Computed values

Formula	Symmetry	System	experimental value	Method	Remark	Result
CrMn2Pd9	P4/mmm	-	-	r2SCAN + spin-orbit coupling	-	Cr orbital magnetic moment (spin quantization axis along c) 0.009 μ_B; Mn orbital magnetic moment (spin quantization axis along c) 0.016 μ_B; local orbital moment on Cr for spin quantisation along the a axis 0.014 μ_B; local orbital moment on Mn for spin quantisation along the a axis 0.016 μ_B
Li2ScIO6	R3	oxygen self-interstitial (O_{i}), μi fixed by the host's decomposition phases	-	r2SCAN with HSE06 band edges	-	energy of formation for net charge +2 with the electron chemical potential at the VBM -0.47 eV; energy of formation for net charge +1 with the electron chemical potential at the VBM 0.88 eV
U2N2Te	I4/mmm	-	-	r2SCAN	-	μ0M 0.48 T; spin polarization ratio at the Fermi level 100 %
Cr2CoB2	Immm	-	-	r2SCAN + spin-orbit coupling	-	Cr orbital magnetic moment (spin quantization axis along c) -0.002 μ_B
Mn2RuIr	P4/mmm	-	-	r2SCAN	-	abs(CQ) for Ru 27.5 MHz; maximum ruthenium nuclear quadrupole resonance (NQR) frequency 8.25 MHz; iridium electric field gradient (Vzz) 8.37 ×10²¹ V/m²; EFG asymmetry (Ir) 0.00; abs(CQ) for Ir 165 MHz; maximum iridium nuclear quadrupole resonance (NQR) frequency 82.5 MHz
Zr6TiRh5	Immm	-	-	r2SCAN + spin-orbit coupling	-	magnetocrystalline anisotropy coefficient 0.013 MJ/m³; magnetic anisotropy energy (MAE) 0.017 meV per magnetic atom
MgCu2	Fd-3m	-	bulk modulus 87.99 GPa (298 K, adiabatic)	optB88-vdW	-	bulk elastic modulus 92 GPa
ScAu	Cmcm	-	-	r2SCAN	-	gold electric field gradient (Vzz) 26.3 ×10²¹ V/m²; EFG asymmetry (Au) 0.08
ZrFe2B2	I4/mmm	-	-	r2SCAN + spin-orbit coupling	-	Fe orbital magnetic moment (spin quantization axis along c) 0.038 μ_B; B orbital magnetic moment (spin quantization axis along c) 0.000 μ_B; local orbital moment on Zr for spin quantisation along the a axis -0.011 μ_B; local orbital moment on Fe for spin quantisation along the a axis 0.047 μ_B; local orbital moment on B for spin quantisation along the a axis -0.003 μ_B
K2LiVO4	C2/m	calculated at 300 K	-	r2SCAN	-	phonon thermal conductivity along the a axis 1.5 W/(m·K)
BaAgBiTe3	P21/m	free carriers (electrons)	-	r2SCAN + spin-orbit coupling	The undoped crystal's own electrons and holes change the coefficient by 10 μV/K or more up to 10¹⁹ per cm³ at 600 K and up to 10²⁰ at 900 K, and the second set's often at heavier doping and lower temperature too. Those values hang on the gap, and on giving electrons and holes the same relaxation time. r2SCAN usually makes a gap too narrow. HSE06 gives these bands a gap of 0.54 eV	thermopower at 600 K for a doping level of 1e+21 cm⁻³ -21 uV/K
Pd3AuSn	C2/c	-	-	r2SCAN	-	gold electric field gradient (Vzz) 7.86 ×10²¹ V/m²; EFG asymmetry (Au) 0.84; abs(CQ) for Au 104 MHz; maximum gold nuclear quadrupole resonance (NQR) frequency 57.8 MHz
Zr2Pd3Au3	R32	-	-	r2SCAN	-	gold electric field gradient (Vzz) -21.0 ×10²¹ V/m²; EFG asymmetry (Au) 0.01; abs(CQ) for Au 278 MHz; maximum gold nuclear quadrupole resonance (NQR) frequency 139 MHz
GdAu3Al7	R-3c	-	-	r2SCAN	-	gold electric field gradient (Vzz) -6.18 ×10²¹ V/m²; EFG asymmetry (Au) 0.86
La2Ir	P-3m1	-	-	r2SCAN+rVV10	-	abs(CQ) for Ir 42.7 MHz; maximum iridium nuclear quadrupole resonance (NQR) frequency 21.3 MHz
Y3C2	P-3m1	-	-	r2SCAN+rVV10	-	Y 4d PDOS at EF (states/eV/Y atom) 0.11; C 2p PDOS at EF (states/eV/C atom) 0.084